Within r2SCAN+rVV10 on rescaled rev-vdW-DF2 geometries, a single Zn-for-Al substitution in the surface plane of IrAl(110) with mixed Al/Ir termination (remark: the same calculation in rev-vdW-DF2 missed its lab check on pure metals) is found to have a formation energy of substitutional Zn on the Al site (referenced to the elemental solids) of 1.24 eV and a ΔE_seg (this site minus the equivalent site at 4.4 Å depth) of -0.15 eV.
Within r2SCAN+rVV10 on rescaled rev-vdW-DF2 geometries, a single bromine atom substituted into the ruthenium lattice 4.6 Å beneath the (10-10) face (remark: the same calculation in rev-vdW-DF2 missed its lab check on pure metals) is found to have a substitution energy of Br for Ru (Br referenced to gas-phase HBr minus ½ H2, Ru to solid Ru) of 4.67 eV.
Within BEEF-vdW on rescaled rev-vdW-DF2 geometries, Ru_Co in CoSi(100) (Co/Si-terminated, site depth 0.9 Å) (remark: the same calculation in rev-vdW-DF2 missed its lab check on pure metals; the clean slab may be magnetic) is found to have a substitution energy ΔE_sub (Ru source: solid Ru, Co sink: bulk ferromagnetic Co) of -0.09 eV.
Within RPBE on r2SCAN geometries, Rh on Ni's site in amorphous Ni55W45 (mean over sites) (remark: not checked against measurements; a learned potential made the glass) is found to have a substitution energy with bulk Rh and bulk Ni as reference states of -0.05 eV.
Within BEEF-vdW on rescaled rev-vdW-DF2 geometries, one Rh-for-Si substitution 1.5 Å deep in CoSi2(111) with Si termination (remark: the same calculation in rev-vdW-DF2 missed its lab check on pure metals; the thin clean slab is slightly more stable with its upper planes slid) is found to have a formation energy of substitutional Rh on the Si site (referenced to the elemental solids) of 0.59 eV and a ΔE_seg (this site minus the equivalent site at 6.1 Å depth) of 0.29 eV.
Within rev-vdW-DF2, Mo in place of one Ta atom 3.3 Å below the Si-terminated TaSi2(10-12) surface (remark: this method missed its lab check on pure metals) is found to have a formation energy of substitutional Mo on the Ta site (referenced to the elemental solids) of 0.15 eV and a ΔE_seg (this site minus the equivalent site at 4.2 Å depth) of -0.03 eV.
Within RPBE on rescaled rev-vdW-DF2 geometries, one tantalum atom incorporated on the aluminum sublattice in the outermost plane of the aluminum-terminated (100) face of RuAl (remark: the same calculation in rev-vdW-DF2 missed its lab check on pure metals) is found to have a formation energy of substitutional Ta on the Al site (referenced to the elemental solids) of 0.87 eV and a ΔE_seg (this site minus the equivalent site at 5.8 Å depth) of 1.36 eV.
Within rev-vdW-DF2, one H atom filling a single Si vacancy in the uppermost plane of the Ni/Si-terminated NiSi (111) facet (axes b < a < c, H sits at the side of the vacancy, whose formation is included) (remark: this method missed its lab check on pure metals) is found to have a substitution energy (H taken from gaseous ½ H2, Si returned to solid Si) of 0.72 eV and a ΔE_seg (this site minus the equivalent site at 4.9 Å depth) of -0.94 eV.
one I-for-Si substitution 5.6 Å deep in ZrSi2(021) with Si termination (axes c < a < b) was studied in rev-vdW-DF2 (remark: this method missed its lab check on pure metals), where its substitution energy of I for Si (I referenced to gas-phase HI minus ½ H2, Si to solid Si) equals 2.79 eV.
one Al-for-Si substitution 3.0 Å deep in NiSi2(111) with Si termination was studied in BEEF-vdW on rescaled rev-vdW-DF2 geometries (remark: the same calculation in rev-vdW-DF2 missed its lab check on pure metals), where its formation energy of substitutional Al on the Si site (referenced to the elemental solids) equals -0.81 eV and its ΔE_seg (this site minus the equivalent site at 4.6 Å depth) equals -0.03 eV.
Y at an Ti site in a-TiN (arithmetic mean over sites) was studied in PBEsol on r2SCAN geometries (remark: not checked against measurements; a learned potential made the glass), where its substitution energy with bulk Y and bulk Ti as reference states equals 0.51 eV.
Within BEEF-vdW on rescaled rev-vdW-DF2 geometries, a single Ge-for-Ni substitution (site depth 3.8 Å) in Ni-terminated δ-Ni2Si(100) (off-site relaxation of Ge, indices for a cell with b < a < c) (remark: the same calculation in rev-vdW-DF2 missed its lab check on pure metals; the clean slab may be magnetic; a host atom moved far off its site) is found to have a substitution energy ΔE_sub (Ge source: solid Ge, Ni sink: bulk ferromagnetic Ni) of 1.67 eV.
Within RPBE on rescaled rev-vdW-DF2 geometries, one fluorine atom replacing titanium at a lattice site 1.3 Å below the terminating aluminum layer of the gamma-phase TiAl (110) surface (Miller indices refer to the four-atom cell, F relaxes away from the lattice site) (remark: the same calculation in rev-vdW-DF2 missed its lab check on pure metals; metastable, as a structure with a displaced host atom lies lower) is found to have a substitution energy of F for Ti (F referenced to gas-phase HF minus ½ H2, Ti to solid Ti) of 0.49 eV and a ΔE_seg (this site minus the equivalent site at 4.2 Å depth) of -1.36 eV.
Within r2SCAN+rVV10 on rescaled rev-vdW-DF2 geometries, Cl substituting for one Ni atom at a depth of 4.3 Å in Al-terminated NiAl(100) (remark: the same calculation in rev-vdW-DF2 missed its lab check on pure metals; the clean slab may be magnetic) is found to have a substitution energy with Cl referenced to HCl(g) − ½ H2(g) and Ni to ferromagnetic bulk Ni of 4.55 eV.
Within RPBE on rescaled rev-vdW-DF2 geometries, a single tungsten atom substituted into the copper lattice 5.4 Å beneath the (100) face (remark: the same calculation in rev-vdW-DF2 missed its lab check on pure metals) is found to have a formation energy of substitutional W on the Cu site (referenced to the elemental solids) of 2.03 eV.
Within RPBE on r2SCAN geometries, Al at an Ru site in a-Ru70Ta30 (arithmetic mean over sites) (remark: not checked against measurements; a learned potential made the glass) is found to have a substitution energy with bulk Al and bulk Ru as reference states of -0.77 eV.
Within RPBE on rescaled rev-vdW-DF2 geometries, a single P_Si defect 4.4 Å beneath the Si-terminated t-MoSi2(112) surface (remark: the same calculation in rev-vdW-DF2 missed its lab check on pure metals) is found to have a formation energy of substitutional P at the Si site relative to PH3(g) − 3/2 H2(g) and Si(s) of 0.22 eV.
silicon replacing one host atom in the outermost plane of the tungsten (100) surface was studied in RPBE on rescaled rev-vdW-DF2 geometries (remark: the same calculation in rev-vdW-DF2 missed its lab check on pure metals), where its formation energy of substitutional Si on the W site (referenced to the elemental solids) equals -1.52 eV and its ΔE_seg (this site minus the equivalent site at 4.6 Å depth) equals -2.40 eV.
Within BEEF-vdW on rescaled rev-vdW-DF2 geometries, a single phosphorus atom substituted into the platinum lattice 4.6 Å beneath the (111) face (remark: the same calculation in rev-vdW-DF2 missed its lab check on pure metals) is found to have a formation energy of substitutional P at the Pt site relative to PH3(g) − 3/2 H2(g) and Pt(s) of -0.33 eV.
the RhAl(110) slab with one Sb atom substituted at the Rh site 2.3 Å below its Al/Rh-terminated surface was studied in RPBE on rescaled rev-vdW-DF2 geometries (remark: the same calculation in rev-vdW-DF2 missed its lab check on pure metals; metastable, as a structure with a displaced host atom lies over 1 eV lower), where its formation energy of substitutional Sb at the Rh site relative to SbH3(g) − 3/2 H2(g) and Rh(s) equals 2.83 eV and its ΔE_seg (this site minus the equivalent site at 4.3 Å depth) equals -1.06 eV.
Within BEEF-vdW on rescaled rev-vdW-DF2 geometries, a single tin atom substituted into the iridium lattice 1.8 Å beneath the (100) face (remark: the same calculation in rev-vdW-DF2 missed its lab check on pure metals; the real surface reconstructs, unlike this one) is found to have a formation energy of substitutional Sn on the Ir site (relative to bulk solid α-Sn and Ir) of 0.61 eV and a ΔE_seg (this site minus the equivalent site at 3.8 Å depth) of -0.01 eV.
Zn_Si in RhSi(011) (MnP type, Si termination, depth 2.6 Å) (axis convention b < a < c) was studied in BEEF-vdW on rescaled rev-vdW-DF2 geometries (remark: the same calculation in rev-vdW-DF2 missed its lab check on pure metals), where its formation energy of substitutional Zn on the Si site (referenced to the elemental solids) equals 1.41 eV and its ΔE_seg (this site minus the equivalent site at 4.2 Å depth) equals -0.02 eV.
W in place of one Nb atom 1.2 Å below the Si-terminated NbSi2(10-12) surface was studied in rev-vdW-DF2 (remark: this method missed its lab check on pure metals), where its formation energy of substitutional W on the Nb site (referenced to the elemental solids) equals 0.74 eV and its ΔE_seg (this site minus the equivalent site at 4.1 Å depth) equals 0.00 eV.
a single oxygen atom substituted into the rhodium lattice 1.8 Å beneath the (100) face (oxygen relaxes away from the ideal site) was studied in RPBE on rescaled rev-vdW-DF2 geometries (remark: the same calculation in rev-vdW-DF2 missed its lab check on pure metals; metastable, as the impurity lies over 1 eV lower away from the site), where its substitutional formation energy E_f (μ_O from gaseous H2O minus H2, μ_Rh from bulk solid Rh) equals 3.99 eV and its ΔE_seg (this site minus the equivalent site at 3.7 Å depth) equals 0.02 eV.
the Al3Sc(111) slab with one Ir atom substituted at the Sc site 2.6 Å below its Al/Sc-terminated surface was studied in rev-vdW-DF2 (remark: this method missed its lab check on pure metals), where its formation energy of substitutional Ir on the Sc site (referenced to the elemental solids) equals 0.77 eV and its ΔE_seg (this site minus the equivalent site at 4.9 Å depth) equals -0.62 eV.
Hf in place of one Si atom 0.6 Å below the Si-terminated C54-TiSi2(111) surface (axes a < b < c) was studied in rev-vdW-DF2 (remark: this method missed its lab check on pure metals; the clean surface is partly reconstructed), where its formation energy of substitutional Hf on the Si site (referenced to the elemental solids) equals 1.50 eV and its ΔE_seg (this site minus the equivalent site at 4.4 Å depth) equals 0.30 eV.
Within r2SCAN+rVV10 on rescaled rev-vdW-DF2 geometries, one Ga-for-Al substitution 4.0 Å deep in Al3Ta(110) with Al termination (remark: the same calculation in rev-vdW-DF2 missed its lab check on pure metals) is found to have a formation energy of substitutional Ga at the Al site relative to GaH3(g) − 3/2 H2(g) and Al(s) of -1.50 eV.
a single copper atom substituted into the aluminum lattice 2.4 Å beneath the (111) face was studied in RPBE on rescaled rev-vdW-DF2 geometries (remark: the same calculation in rev-vdW-DF2 missed its lab check on pure metals), where its formation energy of substitutional Cu on the Al site (referenced to the elemental solids) equals -0.10 eV and its ΔE_seg (this site minus the equivalent site at 4.7 Å depth) equals 0.01 eV.
Within rev-vdW-DF2, germanium replacing one host atom in the outermost plane of the palladium (111) surface (remark: this method missed its lab check on pure metals) is found to have a formation energy of substitutional Ge on the Pd site (referenced to the elemental solids) of -2.06 eV and a ΔE_seg (this site minus the equivalent site at 4.5 Å depth) of -0.39 eV.
Pt in place of one Nb atom 2.2 Å below the Nb(110) surface was studied in rev-vdW-DF2 (remark: this method missed its lab check on pure metals), where its formation energy of substitutional Pt on the Nb site (referenced to the elemental solids) equals -1.32 eV and its ΔE_seg (this site minus the equivalent site at 4.6 Å depth) equals 0.60 eV.
Mo at an W site in a-Ni55W45 (arithmetic mean over sites) was studied in PBEsol on r2SCAN geometries (remark: not checked against measurements; a learned potential made the glass; only 1 site gave a value), where its substitution energy with bulk Mo and bulk W as reference states equals -0.07 eV.
Within PBEsol on r2SCAN geometries, Al at an Ti site in a-TiN (arithmetic mean over sites) (remark: not checked against measurements; a learned potential made the glass) is found to have a substitution energy with bulk Al and bulk Ti as reference states of 1.56 eV.